DFT results

r2SCAN with spin–orbit coupling predicts that valence-band holes in YBi2O4F (#123) has a highest power factor normalised by the relaxation time at 300 K of 28 ×10¹⁰ W/(m K² s), a highest power factor normalised by the relaxation time at 600 K of 58 ×10¹⁰ W/(m K² s) and a highest power factor normalised by the relaxation time at 900 K of 79 ×10¹⁰ W/(m K² s).

r2SCAN with spin–orbit coupling predicts that valence-band holes in dysprosium diselenide (DySe2) (#129) (remark: The undoped crystal's own electrons and holes change the coefficient by 10 μV/K or more up to 10²⁰ per cm³ at 300 K, up to 10²¹ at 600 K and up to 10²¹ at 900 K, and the second set's often at heavier doping and lower temperature too. Those values hang on the overlap, and on giving electrons and holes the same relaxation time. r2SCAN can close a real gap) has a highest power factor normalised by the relaxation time at 300 K of 0.10 ×10¹⁰ W/(m K² s), a highest power factor normalised by the relaxation time at 600 K of 0.043 ×10¹⁰ W/(m K² s) and a highest power factor normalised by the relaxation time at 900 K of 0.11 ×10¹⁰ W/(m K² s).